Within HSE06+D3(BJ), an S vacancy with added O near the interface of amorphous HfO2 on monolayer MoS2 (1.5 Å into the monolayer MoS2 from interface 1) (remark: one site in one model) is found to have a net spin moment (charge state 0) of 0.00 μB, a length of the O atom's shortest bond, to Mo (charge state 0) of 2.046 Å and an intrinsic atomic orbital (IAO) charge of the O atom (charge state 0) of -0.67 e.

Within r2SCAN on r2SCAN+rVV10 geometries, an N atom (in C6H16HfN2; bonded to 2 C and Hf; one of 2 alike) of the adsorbed product of the step O-H* + O-Hf(NEtMe)3* → (O)2Hf(NEtMe)2* + HNEtMe (earlier: Hf(NEtMe)4 binds at O-H and loses NEtMe as HNEtMe) on amorphous HfO2 with 6.7 OH per nm² (coverage 0.84 per nm²) (remark: one small patch, and a learned potential made the glass; the product may have lower forms) is found to have a Bader charge of N (ground state) of -1.29 e, a Bader charge of N (with the core hole, counting its charge) of -1.21 e, an adsorbate's gain of Bader electrons with the core hole (which overstates the charge transfer) of 0.18 and a range of the initial-state N 1s shifts over the like atoms (highest less lowest) of 0.14 eV.

interstitial H in amorphous In-Sn-Zn oxide (In:Sn:Zn = 1:1:1) (150-atom sample no. 4) was studied in HSE06 (relaxed in HSE06) + transition-state theory with r2SCAN prefactors (remark: a learned potential made the glass; the activation energy is too high, to judge by measurements on In-Ga-Zn oxides), where its activation energy of the defect's diffusivity (charge +1, 100 to 400 °C) equals 1.31 eV and its log10 of the diffusivity's Arrhenius prefactor in cm²/s (charge +1, 100 to 400 °C) equals -1.1.

Within binary-encounter-Bethe (BEB) theory on G0W0 levels//ωB97X-D3(BJ), gaseous SbH(NHMe)2 (name: hydridobis(methylamido)antimony) (remark: not checked against measurements) is found to have an electron-impact ionization rate coefficient (Maxwellian electrons, kT = 2 eV) of 7.2e-16 m³/s, an electron-impact ionization rate coefficient (Maxwellian electrons, kT = 3 eV) of 4.9e-15 m³/s, an electron-impact ionization rate coefficient (Maxwellian electrons, kT = 5 eV) of 2.8e-14 m³/s and an electron-impact ionization rate coefficient (Maxwellian electrons, kT = 10 eV) of 1.3e-13 m³/s.

Within r2SCAN, the Ni_W substitutional defect at the (114) symmetric [1-10]-tilt grain boundary in C11b WSi2 (solute at its minimum-energy site, area per solute 0.82 nm²) is found to have a shortest Ni-Si distance from the solute of 2.31 Å, a shortest Ni-W distance from the solute of 2.99 Å, a Bader charge of the Ni solute of -0.43 e and a Voronoi volume of the Ni solute of 13.1 Å³.

An O atom (bonded to 3 In; to 4 In without the defect; 2.92 Å from the defect) at interstitial H (charge +1; as a hydroxyl; nearest metals In at 2.8 Å, In at 2.9 Å, In at 2.9 Å, In at 3.0 Å and In at 3.0 Å) in amorphous In-Ga-Zn oxide (In:Ga:Zn = 10:1:1) was studied in HSE06 on r2SCAN geometries (remark: such values missed their lab check; a learned potential made the glass; includes a lasting rearrangement of the glass), where its quadrupole coupling C_Q of ¹⁷O equals 5.55 MHz.

Within ωB97X-D3(BJ), the reactant complex of the gas-phase ligand exchange W(CH3)6 + AlCl3 → W(CH3)5Cl + Al(CH3)Cl2 (singlet) is found to have a Al-C distance (bond that the reaction forms) of 2.23 Å and a Al-C Mayer bond order (bond that the reaction forms) of 0.47.

Within HSE06, a palladium dopant on a gallium site in monoclinic gallia (charge 0, spin 1/2, on the Ga site with 6 O at a mean 2.00 Å, about C1 symmetry, nucleus: O with 3 Ga at 1.88 to 2.13 Å and 1 Pd at 2.00 Å, 2.0 Å from the atom with the most spin) is found to have a principal ¹⁷O hyperfine value (smallest in size) of -8.55 MHz, a principal ¹⁷O hyperfine value (middle in size) of -8.62 MHz, a principal ¹⁷O hyperfine value (largest in size) of -16.4 MHz and a core-polarization part of the isotropic ¹⁷O hyperfine coupling of 1.34 MHz.

Within optB86b-vdW on r2SCAN geometries, a hafnium dopant on a niobium site in niobium mononitride (NbN) in P-6m2 (element-rich limits at μi = μi(pure element) or where a vacancy formation energy reaches zero, other compounds neglected) (remark: not checked against measurements) is found to have a solution energy (Nb-rich, Hf from bulk Hf) of -0.39 eV and a solution energy (N-rich, Hf from bulk Hf) of -3.06 eV.

an Re atom inserted into amorphous Ti37Al27C36 (optimized from starting points in the largest free-volume pockets, avg. over sites) was studied in r2SCAN (remark: this method missed its lab check; a learned potential made the glass; an estimate, as the glass settled further at some sites; single hops understate the barrier to diffusion), where its solution energy at the easiest hop's saddle (against bulk Re) equals 1.42 eV.

Zr on Hf's site in HfN in Fm-3m (rich limits set by the pure elements or spontaneous vacancies, ignoring other compounds) was studied in r2SCAN (remark: not checked against measurements), where its solution energy (Hf-rich, Zr from bulk Zr) equals -0.60 eV and its solution energy (N-rich, Zr from bulk Zr) equals -1.49 eV.

Within rev-vdW-DF2, the reaction Ti(CH3CH(CH3)O)4* → Ti(CH3CH(CH3)O)3* + CH3CH(CH3)O* on Si-terminated C54-TiSi2(111) precovered with 4.4 I per nm² (supercell area of 1.82 nm²) (remark: this method missed its lab check on clean surfaces' barriers; the surface itself rearranges; the layer rearranges into a higher form than its reference, and a lower one may exist; only an estimate, as no saddle converged) is found to have an activation barrier from the adsorbed reactant of 0.73 eV.